{"compound": "cubic VCoCuAl", "space_group": "#216", "method": "DFT (r2SCAN)", "Pugh ratio (K/G)": 2.46, "compressional wave velocity [km s⁻¹]": 6.10, "transverse elastic wave velocity v_t [km s⁻¹]": 3.13, "average speed of sound [km s⁻¹]": 3.51, "Debye temperature θ_D [K]": 455, "minimum phonon thermal conductivity [W m-1 K-1]": 1.3}
{"compound": "rhombohedral MgIn2Se2S2", "space_group": "#166", "method": "r2SCAN+rVV10 shifted to the HSE06 gap", "static refractive index n(0)": 2.42, "high-frequency dielectric constant ε_∞": 5.87, "index of refraction at 589 nm": 2.62, "birefringence in the long-wavelength limit": 0.130, "optical anisotropy Δn (589 nm)": 0.116, "lowest photon energy with direct absorption coefficient α_dir ≥ 1 μm⁻¹ [eV]": 2.27}
{"compound": "rhombohedral Li8Hg3", "space_group": "#166", "method": "DFT (r2SCAN)", "volume-normalised absorption cross-section of a small spherical particle in water over 400–700 nm [μm²/μm³]": 61, "volume-normalised absorption cross-section of a small spherical particle in water over 700–1350 nm [μm²/μm³]": 1.6}
{"compound": "Ca3CuZn8", "space_group": "R3m", "method": "DFT (r2SCAN)", "unscreened Drude plasma energy [eV]": 4.67, "lowest plasmon energy ħω_pl [eV]": 11.85, "localized surface plasmon resonance quality factor −ε_1/ε_2 at 633 nm": 0.72, "fraction of incident sunlight absorbed by an opaque specimen [%]": 26, "daylight transmittance of a 10 nm film [%]": 22, "hyperbolic window width [eV]": 0.00}
{"compound": "monoclinic CsNa2HgF6", "space_group": "#12", "method": "hybrid DFT (HSE06)", "theoretical VBM–CBM gap [eV]": 1.73}
{"compound": "triclinic CeCl6F2", "space_group": "#2", "method": "r2SCAN+rVV10", "valence-band hole effective mass at an angle of 4° to a [m0]": 2.0, "hole mass m_h at 2° off the b-axis [m0]": 16}
{"compound": "hexagonal YZrFe8B2", "space_group": "#191", "method": "DFT (r2SCAN)", "formation enthalpy [eV per atom]": -0.17}
{"compound": "monoclinic VZn2Al8", "space_group": "#12", "method": "DFT (r2SCAN)", "Zn quadrupolar coupling constant C_Q (absolute value) [MHz]": 2.66, "frequency of the uppermost Zn NQR line [MHz]": 0.753}
{"compound": "NiRhTe4", "space_group": "C2/m", "method": "r2SCAN+rVV10", "⟨q_Bader⟩(Ni) [e]": 0.08, "⟨q_Bader⟩(Rh) [e]": -0.23, "⟨q_Bader⟩(Te) [e]": 0.04}
{"compound": "triclinic BaLaZnNbO6", "space_group": "#1", "method": "DFT (r2SCAN)", "elastic modulus c45 [GPa]": -3.6, "elastic modulus c46 [GPa]": -1.5, "elastic modulus c56 [GPa]": -16.5}
{"compound": "MoPd5Ag2", "space_group": "I4/mmm", "method": "DFT (r2SCAN)", "modulus of elasticity in shear [GPa]": 64.1, "Young's modulus E [GPa]": 170, "Poisson's ratio": 0.33, "D_calc [g/cm³]": 11.3, "bulk modulus B [GPa]": 166, "universal anisotropy index A^U": 0.46}
{"compound": "monoclinic K2TlGaI4", "space_group": "#10", "method": "r2SCAN with spin–orbit coupling", "valence-band spin-splitting energy [meV]": 0.00, "valence-band spin-splitting coefficient α [eV Å]": 0.00, "SOC-induced conduction-band spin splitting [meV]": 0.00, "CB spin-splitting coefficient α [eV Å]": 0.00}